{"compound": "tungsten trioxide", "space_group": "No. 14", "system": "substitutional Pd impurity at the W site (Pd_W)", "method": "hybrid DFT (HSE06)", "remark": "a further charge may be stable", "lowest stable charge [e]": -3}
{"compound": "surface-hydroxylated (0001) α-Al2O3 (areal density of bridging OH = 15.3 nm⁻²)", "system": "C atom (in a molecule with no bond to the surface; bonded to 4 C) of intact adsorbed tBuCOOH, surface coverage 0.73 nm⁻²", "method": "PBEsol ΔSCF on r2SCAN+rVV10 geometries", "core-level C 1s binding energy (from the vacuum level of the adsorbate-free surface, calibrated to one measured line) [eV]": 290.25}
{"compound": "cubic rocksalt (B1) ZnS with 41.7% magnesium substitution on the cation sublattice", "system": "0 GPa, Zn28Mg20S48 quasirandom supercell, single configuration", "method": "DFT-PBEsol", "remark": "the same calculation in HSE06 missed its lab check", "theoretical band gap (counting any defect levels) [eV]": 0.6}
{"compound": "amorphous GeS2", "system": "reaction S-S + NH3 → S-NH2 + H-S of one molecule with one S-S bond, at one 2.05 Å bond picked for a low transition state and for a low product, with the attacked S bonded to 1 S and 1 Ge, and the leaving S to 1 S and 1 Ge at an angle of 104° to the bond", "method": "PBE0-D3(BJ) on r2SCAN+rVV10 geometries", "remark": "barely checked against measurements; a learned potential made the glass; other bonds change too; probably about 0.2 eV too low, to judge by coupled cluster on molecules; includes the molecule's move from another atom, where it may react more easily", "activation barrier (from the molecule's lowest state beside the bond) [eV]": 2.09}
{"compound": "Mo at the Σ5 (210)[001] symmetric tilt grain boundary in fcc Cu", "system": "substituting for Cu, 7.0 solute atoms per nm²", "method": "PBEsol + Landauer transport", "remark": "the same calculation in r2SCAN missed its lab check on pure metals' clean boundaries; may not be converged", "specific resistance added to the clean boundary's [fΩ m²]": 0.893, "specific resistance [fΩ m²]": 1.03, "mean electron reflection probability [%]": 54.5, "Landauer conductance per area [×10¹⁵ S/m²]": 0.5282}
{"compound": "rhombohedral barium titanate", "space_group": "No. 160", "system": "substitutional Ca impurity at the Ti site (Ca_Ti), best-case growth conditions for incorporation, μ_Ca = -5.31 eV and μ_Ti = -8.9 eV with the elemental standard states as zero", "method": "r2SCAN with HSE06 band edges", "remark": "not checked against measurements", "formation energy with Fermi level at valence band top (charge 0) [eV]": 2.43, "formation energy with Fermi level at valence band top (charge -2) [eV]": 3.85, "formation energy with Fermi level in mid gap [eV]": -0.11}
{"compound": "C on Hf's site near the interface of amorphous HfO2 on amorphous SiO2", "system": "0.1 Å into the amorphous SiO2 from interface 2, at a site bonded to 7 O", "method": "hybrid DFT (HSE06)", "remark": "one site in one model; includes a wider rearrangement of the stack; not converged with the cell's size; this method missed its lab check", "transition level above valence band of amorphous HfO2 (0/-2) [eV]": 3.73, "transition level below conduction band of amorphous HfO2 (0/-2) [eV]": 1.82, "transition level above valence band of amorphous SiO2 (0/-2) [eV]": 4.20, "transition level below conduction band of amorphous SiO2 (0/-2) [eV]": 3.28, "transition level above valence band of amorphous HfO2 (-2/-4) [eV]": 4.75, "transition level below conduction band of amorphous HfO2 (-2/-4) [eV]": 0.80}
{"compound": "silicon-rich amorphous SiN:H network in which H makes up 13% of the atoms (Si52N56H16 cell)", "system": "reaction Si-H + H2 → Si-H + H2 of one molecule with one Si-H bond, at one 1.48 Å bond picked for a low product, with the attacked Si bonded to 2 H and 2 N, and the leaving H to 1 Si, with the molecule beside it, before it reacts", "method": "r2SCAN+rVV10", "remark": "the glass is a bond-switching model", "Bader charge of the attacked Si [e]": 2.90, "Bader charge of the leaving H [e]": -0.68, "Bader charge of the molecule's attacking H [e]": -0.01, "Bader charge of the transferred H [e]": 0.00}
{"compound": "the reaction W(CH3)6(g) + 3 N2H4(g) → W(s) + 6 HCN(g) + 12 H2(g)", "method": "optB88-vdW//rev-vdW-DF2", "remark": "this method missed its lab check, putting depositions too far uphill", "electronic reaction energy [eV]": 5.93, "reaction free energy with each gas at 1 bar (200 °C) [eV]": -5.45, "reaction free energy with each gas at 1 bar (300 °C) [eV]": -7.26, "reaction free energy with each gas at 1 bar (400 °C) [eV]": -9.10}
{"compound": "alpha-quartz germanium dioxide", "space_group": "No. 152", "system": "F–Si defect pair (F_O–Si_Ge), charge 0, spin 1/2, about C1 symmetry, nucleus: O with 2 Ge at 1.74 to 1.77 Å, 1.77 Å from the atom with the most spin", "method": "r2SCAN on HSE06 geometries", "remark": "this charge is never the stable one; in a test radical the isotropic part was over 25% off the all-electron value", "isotropic ¹⁷O hyperfine coupling a [MHz]": -88.0, "axial ¹⁷O hyperfine coupling b (A∥ = a + 2b) [MHz]": -19.7}
{"compound": "Cu_Al at the Al3Sc(111)//Ti(0001) CSL interface", "system": "solute coverage 1 atom per 0.87 nm², 1:4 coincidence cell, 0° rotation, Ti strained -1.6% and -1.6%", "method": "RPBE", "remark": "the same calculation in r2SCAN missed its lab check; an idealized interface, with no sites tried inside the Ti; the conductor would break within itself first", "Rice-Wang change in the work of separation per solute atom (negative if embrittling) (solute on the Al3Sc fracture surface) [eV]": 0.21}
{"compound": "a-InGaZnO (In:Ga:Zn = 2:1:2)", "system": "O atom (of a hydroxyl; neighbours In at 2.10 Å (which has 5 O), In at 2.20 Å (6 O); H at 1.008 Å; 1.01 Å from the defect) at interstitial H (charge +1; as a hydroxyl; nearest metals Zn at 2.5 Å, In at 2.6 Å, In at 2.7 Å, Zn at 2.9 Å and In at 3.1 Å), broadening = 1 eV, energy calibrated to expt. ZnO peak", "method": "r2SCAN with a full core hole", "remark": "such values missed their lab check; a learned potential made the glass", "onset of the O K-edge absorption (where the cross-section reaches 0.25 Mb) [eV]": 532.47, "centroid of the O K-edge absorption (over 528 to 548 eV) [eV]": 539.37, "peak energy of the O K-edge absorption (1st of 2 peaks) [eV]": 533.6, "peak energy of the O K-edge absorption (2nd of 2 peaks) [eV]": 540.0}
{"compound": "H2O* → OH* + H* on Ir(111) precovered with 1.9 hfac nm⁻²", "system": "1.61 nm² cell, hfac: hexafluoroacetylacetonate", "method": "RPBE//rev-vdW-DF2", "remark": "the layer rearranges into a higher form than its reference, and a lower one may exist; any barrier to entering the layer is left out", "energy of the transition state relative to the gas-phase reactant [eV]": 1.14}
{"compound": "reaction SiH2SiH2* → 2 SiH2* on Sc/Si-terminated ScSi(010) (axes c < a < b)", "method": "r2SCAN+rVV10//rev-vdW-DF2", "remark": "the same calculation in rev-vdW-DF2 missed its lab check", "activation barrier from the adsorbed reactant [eV]": 0.73}
{"compound": "an isolated pair of neutral Re and Tl atoms", "system": "lowest electronic state found, spin-unrestricted", "method": "scalar-relativistic r2SCAN", "expectation value of S² (1.6 Å apart)": 2.26, "expectation value of S² (1.8 Å apart)": 2.64, "expectation value of S² (2 Å apart)": 6.19, "expectation value of S² (2.2 Å apart)": 6.27, "expectation value of S² (2.4 Å apart)": 6.11, "expectation value of S² (2.6 Å apart)": 6.21}
{"compound": "trimethyl(methylcyclopentadienyl)platinum on clean ruthenium (0001)", "system": "0.99 intact molecules per nm²", "method": "r2SCAN+rVV10", "remark": "partly dissociated, with a bond stretched by over 18%; at best metastable, as a reacted form is lower in r2SCAN+rVV10", "largest change in Pt-C bond length on adsorption [Å]": 1.932, "largest change in C-C bond length on adsorption [Å]": 0.086, "largest change in C-H bond length on adsorption [Å]": 0.070}
{"compound": "reaction 2 Ni(acac)2(g) + 7 Al(CH3)3(g) → Ni2Al3(s) + 4 Al(acac)(CH3)2(g) + 13/4 C2H4(g) + 13/2 CH4(g)", "system": "acac: acetylacetonate", "method": "r2SCAN+rVV10//rev-vdW-DF2", "remark": "this method missed its lab check, putting depositions too far uphill", "electronic reaction energy [eV]": -13.24, "reaction free energy with each gas at 1 bar (200 °C) [eV]": -14.55, "reaction free energy with each gas at 1 bar (300 °C) [eV]": -14.85, "reaction free energy with each gas at 1 bar (400 °C) [eV]": -15.13}
{"compound": "HfO2:Ba,W (6.25 and 6.25 cat%, respectively) in the monoclinic P21/c phase", "system": "0 GPa, Hf28Ba2W2O64 quasirandom supercell, single configuration", "method": "r2SCAN+rVV10", "mean Bader charge of Ba [e]": 1.55, "mean Bader charge of Hf [e]": 2.72, "mean Bader charge of W [e]": 3.15, "mean Bader charge of O [e]": -1.34}
{"compound": "monoclinic HfO2", "space_group": "P21/c", "system": "Si on Hf's site next to interstitial Cu, charge +2, spin 1/2, about C1 symmetry, nucleus: Cu with 5 O at 1.91 to 2.24 Å, 1 Si at 2.52 Å and 1 Hf at 2.74 Å, part of the defect and with the most spin", "method": "r2SCAN on HSE06 geometries", "remark": "transition-metal guests' couplings missed their lab check; the orbital term is left out, and may be large", "axial ⁶³Cu hyperfine coupling b (A∥ = a + 2b) [MHz]": -234}
{"compound": "a shorted capacitor of polar (Pca21) ZrO2 (001) between W(110) electrodes", "system": "8 cation planes thick, bcc W strained to fit the film, abrupt single-domain model, polarization counted from cubic fluorite, with 1 O added for each outermost cation at its top interface, polarized toward the top interface", "method": "r2SCAN+rVV10", "remark": "not checked against measurements", "out-of-plane electric field in the film (negative if it opposes the polarization) [MV/cm]": -1.3}
{"compound": "amorphous ternary oxide containing indium and gallium in a mole ratio of 1 to 5", "system": "O atom (bonded to 2 In and 1 Ga; 3.09 Å from the defect) at an O vacancy holding two H (charge +2; as one H on metal and a hydroxyl; the missing O was bonded to 3 Ga; nearest metals Ga at 1.9 Å, Ga at 1.9 Å, Ga at 3.1 Å, Ga at 3.8 Å and Ga at 3.9 Å)", "method": "LAK on r2SCAN geometries", "remark": "such values missed their lab check; a learned potential made the glass", "quadrupole coupling C_Q of ¹⁷O [MHz]": 4.65}
{"compound": "SiO2(101) (α-cristobalite, 4.9 single silanols/nm²)", "system": "band of the antisymmetric deformation of CH3 bonded to N (12 modes per cell) at the reacting site after the step Ge-O-H* + Hf(NMe2)4 → Ge-O-Hf(NMe2)3* + HNMe2 (earlier: GeCl4 binds at O-H and loses Cl as HCl, then H2O replaces the grafted group's Cl with OH, releasing HCl (three times)), 1.6 nm² surface cell", "method": "rev-vdW-DF2", "remark": "such values missed their lab check in r2SCAN+rVV10; the product may have lower forms", "harmonic wavenumber (intensity-weighted mean) [cm-1]": 1436}
{"compound": "monoclinic zirconia", "space_group": "No. 14", "system": "Ga–Nb defect pair (Ga_Zr–Nb_Zr), charge +1, spin 1/2, about C1 symmetry, nucleus: Zr with 7 O at 2.04 to 2.27 Å, 2.27 Å from the atom with the most spin", "method": "hybrid DFT (HSE06)", "remark": "a lower, rearranged state exists; the isotropic part is numerically unsure by about 3 MHz; the isotropic part lacks core polarization", "principal ⁹¹Zr hyperfine value (smallest in size) [MHz]": 8.55, "principal ⁹¹Zr hyperfine value (middle in size) [MHz]": 9.26, "principal ⁹¹Zr hyperfine value (largest in size) [MHz]": 10.8}
{"compound": "amorphous In-Ga-Zn oxide (In:Ga:Zn = 1:1:4)", "system": "O atom (neighbours Ga at 1.81 Å (which has 4 O), Zn at 1.95 Å (4 O), Zn at 1.95 Å (4 O)), defect-free, quenched sample 5, 1 eV broadening, energy scale calibrated to ZnO's measured peak", "method": "r2SCAN with half a core hole", "remark": "not checked against measurements; a learned potential made the glass", "peak cross-section of the O K-edge absorption (1st of 2 peaks) [Mb]": 1.32, "peak cross-section of the O K-edge absorption (2nd of 2 peaks) [Mb]": 0.64}